- orthorhombic AgCrK4Sb2 (space group Pmma): r2SCAN meta-GGA formation energy -0.39 eV per atom
- hexagonal Al3Sc2C3N (space group P63/mmc): DFT (PBE) formation energy -0.60 eV per atom